First-principles data

| crystal | symmetry | case | method | remark | result |
|---|---|---|---|---|---|
| uranyl difluoride | R-3m | (0001) face | r²SCAN+rVV10 | - | semilocal electron affinity χ = E_vac − E_C 6.38 eV; E_vac − E_VBM (semilocal DFT) 9.10 eV |
| CsBS2 | C2/c | - | r²SCAN+rVV10 | - | density ρ 3.40 g/cc; energy above the lowest-energy combination of other phases 9 meV/atom; E_coh per atom 4.34 eV/atom |
| Sr3Pd2As2 | Imm2 | - | r2SCAN | - | density ρ 5.66 g/cc; E_coh per atom 3.79 eV/atom; Fermi-level density of states 0.428 per eV per atom |
| rammelsbergite (nickel diarsenide) | Pnnm | - | r²SCAN+rVV10 | - | formation energy from the elements -0.30 eV/atom |
| Zr2P3Te | P4mm | - | r2SCAN | - | formation energy from the elements -0.98 eV/atom |
| ErMo6Se8 | R-3 | - | r2SCAN | 4f moments left out | magnetization M 0.00 μB/atom |
| ErScIr2Ga4 | Amm2 | - | r2SCAN | 4f moments left out | magnetization M 0.00 μB/atom |
| Au in a dilute Cu–Au alloy at 410 °C and −0.9 GPa | - | - | PBEsol barriers and modes in the five-frequency model | positive pressure is hydrostatic tension | log₁₀[D_solute/(cm² s⁻¹)] -17.17 |
| ordered Mg0.5Zn2.5N2 | Pmmn | - | r2SCAN | - | magnetization M 0.00 μB/atom |
| La2RhSi | Amm2 | - | r2SCAN | - | energy above the lowest-energy combination of other phases 49 meV/atom |
| YNb3N6 | Cm | - | r2SCAN | - | magnetization M 0.00 μB/atom |
| LiCuTiF6 | P312 | - | r2SCAN | - | average volume per atom 10.9 Å^3/atom |
| half-Heusler MgPdSb | - | - | r2SCAN | - | density ρ 6.72 g/cc; energy above the lowest-energy combination of other phases -52 meV/atom; E_coh per atom 3.45 eV/atom; Fermi-level density of states 0.40 per eV per atom |
| CsSb2Se4 | P-1 | neutral Se-site vacancy (V_{Se}) | r²SCAN+rVV10 | - | vacancy-induced Δμ_tot 0.00 μ_B |
| BN: monolayer hexagonal BN with 1 Al and 4 C added, and 1 B removed, structure bc7719 | - | - | Our DFT code (PBEsol) | - | net change in energy since the start -0.41 eV |
| ScHf10N12 | C2/m | (22-1) surface | r2SCAN | - | surface energy σ 1.77 J m-2 |
| NpGeS | Pmmn | - | r2SCAN | - | formation energy from the elements -1.35 eV/atom |
| HgU2O7 | C2/m | gap: HSE06, wavelength: 589, thickness: 500 | PBE with spin-orbit coupling, by independent particles and with the shift to HSE06's gap, where absorption reaches 1 per μm | by direct transitions alone, 0.34 eV above the indirect gap | E(α = 1 μm⁻¹) with SOC 3.15 eV |
| Ba3Si4H2 | R-3m | (01-18) face | r²SCAN+rVV10 | - | surface energy σ 0.53 J m-2 |
| Ba2CoMnO6 | C2/m | - | r²SCAN+U | - | average volume per atom 13.5 Å^3/atom |
| KRhIn3 | Pm-3m | - | r2SCAN | - | magnetization M 0.00 μB/atom |
| Na-doped SnSe (10^19.36 cm⁻³) grown at 500 °C with an anion share of 1 | - | - | HSE (33% exact exchange) defect energies in mass action | in holes, at the solubility limit | log10 of the doping limit per cubic centimeter 19.62 |
| hydrogen dissolved in Ir alloyed with 100 ppm Pd at 490 °C | - | - | PBE with harmonic transition-state theory and trapping | - | decimal logarithm of the apparent diffusion coefficient in square metres per second -9.810 |
| Si: the Si(001) surface with 1 Cl, 1 Ge and 3 H added, structure 33896d | - | - | r2SCAN | - | net change in energy since the start -0.66 eV |
| TaV | R-3m | (0001) surface | r²SCAN+rVV10 | - | surface energy σ 3.14 J m-2 |
| Zn/P/2-layer ZnS/GaP(110) heterostructure | - | - | PBEsol | - | decimal logarithm of the density of states at the middle of the band gap 13.08 per eV and cm² |
| Cs2MgBr4 | I4/mmm | - | r²SCAN+rVV10 | - | average volume per atom 35.9 Å^3/atom |
| LiOsP | P4/nmm | - | r²SCAN+rVV10 | - | density ρ 8.27 g/cc; energy above the lowest-energy combination of other phases 43 meV/atom; E_coh per atom 5.10 eV/atom; Fermi-level density of states 0.25 per eV per atom |
| SiC: 4H-SiC with 2 C added and 1 Si removed, structure be7b9d | - | - | r2SCAN | - | net change in energy since the start -4.18 eV |
| homoepitaxial growth of Rh on Rh(100) at 520 K with a flux of 0.03 ML s⁻¹ | - | - | VASP (PBE) | - | activation energy for terrace diffusion 0.800 eV; step-down diffusion barrier 1.03 eV; log10 of the island density in cm⁻² 12.38; uncovered fraction of the seed surface after depositing 1 ML 31.0 %; atoms exchanged into the seed 0.0 % |
| Mg2ZnI6 | P-31m | - | r²SCAN+rVV10 | - | average volume per atom 33.6 Å^3/atom |
| CaMgGa | P-62m | - | r2SCAN | - | density ρ 3.08 g/cc; energy above the lowest-energy combination of other phases -16 meV/atom; E_coh per atom 2.61 eV/atom; Fermi-level density of states 0.53 per eV per atom |